With DFT (r2SCAN), we obtain for cubic Ag (Fm-3m) (under (110)[001] shear, all other stress components relaxed) a distance between the Ag-Ag neighbours that the load stretches most (at 0% shear strain) of 2.903 Å, a distance between the Ag-Ag neighbours that the load stretches most (at 1.4% shear strain) of 2.918 Å, a distance between the Ag-Ag neighbours that the load stretches most (at 3.5% shear strain) of 2.942 Å, a distance between the Ag-Ag neighbours that the load stretches most (at 7% shear strain) of 2.984 Å, a distance between the Ag-Ag neighbours that the load stretches most (at 10.5% shear strain) of 3.031 Å and a distance between the Ag-Ag neighbours that the load stretches most (at 14% shear strain) of 3.082 Å.